{"formula": "Rb2PbCdCl6 (rubidium lead cadmium chloride)", "sg": "P4/mmm", "case": "P = 1.5 GPa", "xc": "DFT-PBEsol", "lattice parameter along the a axis [Å]": 5.366, "cell length c [Å]": 10.49, "density [g cm⁻³]": 3.866, "mean nearest-neighbour (NN) spacing [Å]": 2.801, "minimum distance from Cl to its nearest neighbors [Å]": 2.470, "longest Cl–X distance (X = first-shell neighbor) [Å]": 2.683}
{"formula": "L12-ordered Au3Cu", "xc": "DFT-r2SCAN", "remark": "without LO-TO splitting", "top zone-centre optical mode [cm^-1]": 158}
{"formula": "MoSTe", "sg": "R3m", "case": "ε_biax = +2.4% in the (0001) plane", "xc": "r²SCAN+rVV10", "lowest zone-centre optic mode frequency (negative when imaginary) [cm^-1]": 163.2}
{"formula": "Zr3TiO8 (zirconium titanium oxide)", "sg": "P-43m", "xc": "DFT-PBEsol", "mean atomic volume [Å³ per atom]": 10.8}